DFT results

compound & space group & system & theory & density of electronic states g(E) within roughly 0.4 eV on either side of the Fermi level [states/eV per atom] \\
\hline
Nb$_2$Ti$_3$CN$_4$ & Cm & point defect $\mathrm{Ta_{Nb}}$ (next to 2 C and 4 N), 25% Ta-doped & r²SCAN & 0.385 \\
Cu$_2$ScN$_2$Cl & P$\bar{6}$m2 & point defect $\mathrm{v_{Cl}}^{0}$, 24-atom supercell & r²SCAN & 0.754 \\